formula, system, theory, remark, Zr-91 spin-dipolar hyperfine constant A_dip (A∥ = A_iso + 2A_dip) [MHz]
m-zirconium(IV) oxide, "Ba replacing Zr (Ba_Zr), charge -1, spin 1/2, about C1 symmetry, nucleus: Zr with 7 O at 2.05 to 2.23 Å, 2.19 Å from the atom with the most spin", hybrid DFT (HSE06), this charge is never the stable one; the isotropic part lacks core polarization, 0.31